Calculated properties

formula & symmetry & case & theory & average volume per atom [Å³ per atom] \\
\hline
K$_{2}$S$_{4}$SrZn$_{2}$ & C2/m & - & r²SCAN+SOC & 26 \\
Si$_{2}$TiV$_{2}$Zr & I4mm & - & DFT (r2SCAN) & 15 \\
copper germanium telluride & Imm2 & - & PET-MAD-S 1.6 (machine-learned potential) & 27 \\
Cu$_{3}$PtTa$_{2}$ & R$\bar{3}$m & - & hybrid DFT (HSE06) & 14 \\
MgSc$_{2}$ & Cmcm & - & SOGGA & 23 \\
BeCd$_{2}$O$_{3}$ & Imm2 & (001) plane strained biaxially by -1.6% & hybrid DFT (HSE06) & 12 \\
Al$_{6}$O$_{12}$Sr$_{4}$Te & I$\bar{4}$3m & - & LC-ωPBE & 18 \\
Cl$_{4}$Cs$_{2}$Yb & I4/mmm & (001) plane strained biaxially by -0.75% & DFT (r2SCAN) & 35 \\